Simulation summary

With r2SCAN on r2SCAN+rVV10 geometries, we obtain for a Cl atom (bonded to 4 Cu of the surface) of the adsorbed product of the step SiH2Cl2 → SiH2Cl* + Cl* on adsorbate-free Cu(100) (surface coverage 0.99 nm⁻²) (remark: the product may have lower forms) a net Bader charge of the chlorine atom in the ground state of -0.56 e, a q_Bader(Cl) with the core hole (hole charge included) of -0.05 e and a Bader electrons gained by the adsorbate upon core-hole creation (overestimates the charge transfer) of 0.54.